We ran MACE-MPA-0 (machine-learned potential) on Ag2CdSiS3Se (Cm) (remark: without LO-TO splitting) and found that its top zone-centre optical mode is 453 cm-1. When CsK3Au2As2 (Pm) is calculated with r²SCAN (remark: doubtful), the hole effective mass mh* harmonically averaged over directions is 2.468 m₀. We ran GGA-PBEsol on ZrGaZn2 (I4/mmm) and found that its incompressibility is 103 GPa. We ran BEEF-vdW on Cs2CdSnCl6 (Fm-3m) and found that its G_Hill is 11.57 GPa, its polycrystalline Young's modulus (Hill) is 30.07 GPa, its elastic constant C11 is 45.36 GPa, its elastic constant C12 is 14.83 GPa and its elastic constant C44 is 9.60 GPa. When AgHg2ScSe4 (I-42m) is calculated with HSE (remark: doubtful), the hole effective mass mh* harmonically averaged over directions is 1.698 m₀. When InAlPBi (Pmc21) is calculated with GGA-PBEsol, the incompressibility is 54 GPa. We ran HSE on Ba3SeTe2 (P-3m1) and found that its theoretical Eg (direct) is 2.662 eV. When V5Pd (Cmmm) is calculated with PET-OMAD-S (machine-learned potential) (remark: without LO-TO splitting), the top zone-centre optical mode is 280 cm-1. Measurements on BaO (cubic) find a static permittivity of 34 (at 1 MHz). We ran r²SCAN on baria (P63mc) (remark: doubtful: two programs disagree under PBEsol) and found that its static dielectric constant is 17. When YZnAsS (R-3m) is calculated with r2SCAN+D3(BJ), the crystallographic density Dx is 5.026 g/cm^3, the average nearest-neighbor distance is 2.584 Å, the unit cell dimension a is 4.233 Å, the unit cell dimension c is 33.38 Å and the mean bond length between the As site and its 4 nearest neighbours is 2.554 Å. When TaRuNiCu (Pmmm) is calculated with r²SCAN, the unit cell dimension a is 3.501 Å, the lattice parameter b is 3.789 Å, the unit cell dimension c is 3.974 Å, the crystallographic density Dx is 12.73 g/cm^3 and the average nearest-neighbor distance is 2.579 Å. When Nb2Pd (Fmmm) (biaxially strained by -0.5% in the (100) plane) is calculated with PBEsol+DMFT, the maximum long-time d-shell magnetic moment in the paramagnetic phase is 0.086 Bohr magnetons, the maximum equal-time d-shell moment is 1.744 Bohr magnetons and the m*/m_band is 1.107. We ran PET-OMat-S (machine-learned potential) on HgMoN2 (P63mc) (remark: without LO-TO splitting) and found that its top zone-centre optical mode is 655 cm-1. We ran HSE on Rb2NaLiZn2Se4 (C222) and found that its formation energy from the elements is -1.1 eV per atom. When ordered Hf0.25Ti0.75C (Pm-3m) is calculated with WC (remark: doubtful: it includes the strain energy of another functional's geometry), the formation energy from the elements is -1.0 eV per atom. We ran r²SCAN on MnCo (Pmma) (pressure: 2 GPa) (remark: without LO-TO splitting) and found that its top zone-centre optical mode is 327 cm-1. When NaLi3Sr2Te4 (Cm) is calculated with GGA-PBEsol, the formation energy from the elements is -1.3 eV per atom. When Ti5TaIr2 (P-4m2) is calculated with r²SCAN, the volume is 16 Å^3/atom. When LiVF6 (Fm-3m) is calculated with PBE0, the theoretical Eg (direct) is 5.632 eV. We ran GGA-PBEsol on NbV3Fe4Sb4 (P-43m) and found that its G_Hill is 65.97 GPa, its polycrystalline Young's modulus (Hill) is 176.3 GPa, its highest Γ-point phonon frequency of the simulation cell is 346.8 cm-1, its mixing energy relative to NbFeSb and VFeSb in the F-43m structure is 11.39 meV/atom, its Voigt-Reuss-Hill Poisson ratio ν_VRH is 0.336 and its polycrystalline longitudinal elastic wave velocity vl is 5.681 km s⁻¹. We ran PET-OMAD-S (machine-learned potential) on PdB (Cmcm) and found that its volume is 10 Å^3/atom. We ran GGA-PBEsol on LiIn4F5 (I4/m) and found that its volume is 16 Å^3/atom. When Al6P2AsSb3 (P3m1) is calculated with DFT-LDA, the volume is 24 Å^3/atom. We ran GGA-PBEsol on CaMoSe4 (I41/a) and found that its formation energy from the elements is -0.6 eV per atom.